DFT results

formula  symmetry  system  functional  remark  result
the gas-phase protolysis Zn(CH3)2 + HI → Zn(CH3)I + CH4  -  -  ωB97X-D3(BJ)  -  r_Zn–I (new bond in product 1) 2.42 Å; Zn–I Mayer bond order in the first product (new bond) 1.10; Hirshfeld partial charge on the Zn atom of the first product 0.45 e; distance between the newly bonded H and C atoms in the second product 1.10 Å; Mayer bond order (MBO) of the newly formed H–C bond in the second product 1.00
oxidative addition Ir(CH2CHCH2)(CO)2(g) + SiH2Cl2(g) → IrH(CH2CHCH2)(SiHCl2)(CO)2(g)  -  -  transition-state theory with Eckart tunneling on PW6B95-D3(BJ)//ωB97X-D3(BJ)  the same calculation in ωB97M-V missed its lab check on rates; overstated, as the saddle lies below the reactants; may be far slower at low pressure  log10 of the high-pressure-limit rate constant (cm³ molecule⁻¹ s⁻¹) at 100 °C -15.1; log10 of the high-pressure-limit rate constant (cm³ molecule⁻¹ s⁻¹) at 200 °C -15.1; log10 of the high-pressure-limit rate constant (cm³ molecule⁻¹ s⁻¹) at 300 °C -15.2; log10 of the high-pressure-limit rate constant (cm³ molecule⁻¹ s⁻¹) at 400 °C -15.2
Mo  Im-3m, No. 229  freestanding 1.1-nm-thick (100)-oriented thin film, 7-atomic-layer slab, ordered Cl adsorption on the top side at a coverage of 10.1 × 10¹⁴ atoms/cm², conduction along [011] at 300 K  PBEsol on rescaled r2SCAN geometries  not checked against measurements; the adsorbed atoms are so close that they probably repel and overlap  conductance per unit width in the ballistic limit (Fermi energy shifted by -0.2 eV) 12.7 G₀/nm; conductance per unit width in the ballistic limit (Fermi energy shifted by -0.1 eV) 12.6 G₀/nm; conductance per unit width in the ballistic limit (Fermi energy shifted by +0.1 eV) 12.2 G₀/nm; conductance per unit width in the ballistic limit (Fermi energy shifted by +0.2 eV) 12.5 G₀/nm
rutile SnO2  P42/mnm, No. 136  point defect Li_Sn  r2SCAN with HSE06 band edges  the host's gap may be too narrow; the carriers probably lie mostly on the host's atoms  charge-state transition level (-1/-2) referenced to the VBM 1.53 eV; charge-state transition level (-1/-2) under the CBM 1.32 eV